DFT results

Calculations on CuAgPt (I4mm) with SOGGA11 (remark: doubtful) yield a mean Fermi velocity of 7.761 10⁵ m/s. With DFT (PBEsol), we obtain for Au<sub>2</sub>Ba (P6/mmm) (remark: doubtful) a mean Fermi velocity of 6.200 10⁵ m/s. With hybrid DFT (HSE06), we obtain for NiAs-type ScTe (P63/mmc) (+1% uniaxial strain along [1-100]) (remark: doubtful) a mean Fermi velocity of 4.640 10⁵ m/s. Calculations on Ag2SiSn (P4/mmm) (on the lattice of Ag2GaSn) with hybrid DFT (HSE06) (remark: doubtful) yield a mean Fermi velocity of 11.38 10⁵ m/s.